First-principles data

| compound | symmetry | method | La 5d orbital occupancy per atom | centre of gravity of the occupied La 5d states with respect to the Fermi energy [eV] | La 4f orbital occupancy per atom | centre of gravity of the occupied La 4f states with respect to the Fermi energy [eV] | Bi 6s orbital occupancy per atom | centre of gravity of the occupied Bi 6s states with respect to the Fermi energy [eV] |
|---|---|---|---|---|---|---|---|---|
| La2Bi2OS4F | P-4m2 | DFT-r2SCAN | 1.2 | -4.97 | 0.2 | -4.13 | 1.9 | -11.48 |